First-principles data

## Pb3Si2C3 in P3m1
rev-vdW-DF2 results
enthalpy of formation: 0.52 eV atom⁻¹

## ordered Mg0.5Zn0.5F2 in Cmmm
GGA-PBEsol results
remark: doubtful: it includes the strain energy of another functional's geometry
enthalpy of formation: -2.90 eV atom⁻¹

## AlY2Si2 in Immm
GGA-PBEsol results
enthalpy of formation: -0.80 eV atom⁻¹

## W2Ta2CN3 in Imm2
GGA-PBEsol results
enthalpy of formation: -0.79 eV atom⁻¹

## Fe4Li4S4TeSe3 in P3m1
GGA-PBE results
enthalpy of formation: -0.39 eV atom⁻¹

## Al2InScN4 in Imma
MACE-MPA-0 (machine-learned potential) results
enthalpy of formation: -0.96 eV atom⁻¹

## HfSiN2O in Cm
GGA-PBE results
enthalpy of formation: -1.79 eV atom⁻¹

## SiGe2N4 in P21/m
PET-OMAD-S (machine-learned potential) results
enthalpy of formation: -0.54 eV atom⁻¹

## GaCo3Fe2 in P4/mmm
PET-OMat-S (machine-learned potential) results
enthalpy of formation: -0.14 eV atom⁻¹

## Sn6V5NbY in Cmm2
GGA-PBEsol results
remark: doubtful: it includes the strain energy of another functional's geometry
enthalpy of formation: -0.31 eV atom⁻¹

## WZrN2 in P-6m2
PET-OMAD-S (machine-learned potential) results
enthalpy of formation: -0.94 eV atom⁻¹

## LaCa4Sr3 in Im-3m
PET-OMAD-S (machine-learned potential) results
enthalpy of formation: 0.09 eV atom⁻¹

## YCI in C2/m
PET-OMat-S (machine-learned potential) results
remark: doubtful: it includes the strain energy of another functional's geometry
enthalpy of formation: -0.97 eV atom⁻¹

## Hf2TaSi9C12 in P31m
GGA-PBE results
enthalpy of formation: -0.11 eV atom⁻¹

## MoTaAs2I2 in Cm
DFT-LDA results
remark: doubtful: it includes the strain energy of another functional's geometry
enthalpy of formation: -0.28 eV atom⁻¹

## Sn2HfSe6 in C2/m, nanosheet, 1-layer-thick film
PET-OMAD-S+D3(BJ) (machine-learned potential) results
enthalpy of formation: -0.50 eV atom⁻¹